crystal  system  functional  remark  result
SiMe3Cl adsorbed on W(110), with half a layer of O in threefold hollows (2×1)  adsorbed without dissociation, 0.88/nm²  r2SCAN+rVV10  at best metastable, as a reacted form is lower in r2SCAN+rVV10  net atoms-in-molecules (Bader) charge on the adsorbate 0.05 e; work function shift upon adsorption -1.08 eV
one Ni atom on free-standing pristine monolayer 1H-NbS2  where it lands  rev-vdW-DF2  the same calculation in r2SCAN+rVV10 missed its lab check  perpendicular distance from the mid-plane of the sheet 1.87 Å
indium zinc oxide (amorphous, 1 In per 5 Zn)  O atom (bonded to 4 Zn; 3.21 Å from the defect) at an O vacancy (charge 0; the missing O was bonded to 1 In and 3 Zn; nearest metals Zn at 1.6 Å, Zn at 1.7 Å, In at 2.2 Å, Zn at 2.6 Å and Zn at 3.1 Å)  r2SCAN  not checked against measurements; a learned potential made the glass; with the core hole its sign may differ  initial-state O 1s binding energy relative to the average for oxygen in the defect-free film -0.51 eV; initial-state O 1s core-level binding energy shift relative to the same atom in the defect-free structure -0.11 eV
an O vacancy near the interface of orthorhombic Hf0.5Zr0.5O2(100) on amorphous Al2O3  0.0 Å into the amorphous Al2O3 from interface 1, total charge 0, reaction: among the atoms of the O vacancy + H2, a step that breaks Al-H and Al-H and forms Zr-H and Hf-H  HISS  one path at one site in one model; the products have a lower arrangement; not checked against measurements  energy of the final state with respect to the neutral site plus free H₂ -1.28 eV